Simulation summary

Within PBEsol on HSE06 geometries, the calcium–vacancy complex (Ca_Al–V_Al) in alpha-aluminium oxide (charge -3, spin 1/2, about C1 symmetry, nucleus: Al with 6 O at 1.83 to 1.98 Å, 1.83 Å from the atom with the most spin) is found to have an e²qQ/h of ²⁷Al of -5.65 MHz and a Voronoi spin population of the atom of -0.004 electrons.